Simulation summary

c-BN, hydrogen at an interstitial site complexed with a beryllium-for-boron substitution (H$_{i}$–Be$_{B}$), charge -1, spin 1/2, about C3v symmetry, nucleus: N with 4 B at 1.56 to 1.58 Å, 3.09 Å from the atom with the most spin, mean of 3 alike; r²SCAN on HSE06 geometries (remark: this charge is never the stable one; in a test radical the isotropic part was over 25% off the all-electron value); ¹⁴N isotropic hyperfine coupling constant 8.22 MHz; dipolar hyperfine coupling T of ¹⁴N (A∥ = A$_{iso}$ + 2T) 0.21 MHz
AlN, cobalt-for-aluminum substitution (Co$_{Al}$), charge -2, spin 1, about C1 symmetry, nucleus: N with 4 Al at 1.88 to 1.90 Å, 3.14 Å from the atom with the most spin; r²SCAN on HSE06 geometries (remark: in a test radical the isotropic part was over 25% off the all-electron value); ¹⁴N isotropic hyperfine coupling constant 2.49 MHz; dipolar hyperfine coupling T of ¹⁴N (A∥ = A$_{iso}$ + 2T) 0.42 MHz
Si2N2O (Cmc21), Cr on Si's site, charge -1, spin 3/2, about C1 symmetry, nucleus: N with 2 Si at 1.67 to 1.68 Å and 1 Cr at 1.91 Å, 1.91 Å from the atom with the most spin; r²SCAN on HSE06 geometries (remark: in a test radical the isotropic part was over 25% off the all-electron value); ¹⁴N isotropic hyperfine coupling constant -3.23 MHz; dipolar hyperfine coupling T of ¹⁴N (A∥ = A$_{iso}$ + 2T) 0.57 MHz
GaN, hydrogen at an interstitial site complexed with an arsenic-for-nitrogen substitution (H$_{i}$–As$_{N}$), charge 0, spin 1/2, about Cs symmetry, nucleus: N with 1 H at 1.06 Å and 3 Ga at 1.90 Å, 2.87 Å from the atom with the most spin; r²SCAN on HSE06 geometries (remark: this charge is never the stable one; in a test radical the isotropic part was over 25% off the all-electron value); ¹⁴N isotropic hyperfine coupling constant 60.1 MHz; dipolar hyperfine coupling T of ¹⁴N (A∥ = A$_{iso}$ + 2T) 8.95 MHz
β-Si$_{3}$N$_{4}$, hafnium-for-silicon substitution complexed with a carbon-for-silicon substitution (Hf$_{Si}$–C$_{Si}$), charge -3, spin 1/2, about C1 symmetry, nucleus: N with 1 C at 1.42 Å and 2 Si at 1.70 to 1.72 Å, 1.42 Å from the atom with the most spin; PBEsol on HSE06 geometries; ¹⁴N isotropic hyperfine coupling constant 4.72 MHz; dipolar hyperfine coupling T of ¹⁴N (A∥ = A$_{iso}$ + 2T) 2.22 MHz; quadrupolar coupling constant C$_{Q}$ for nitrogen-14 -2.58 MHz; integrated spin magnetization in the atom's Voronoi volume 0.052 electrons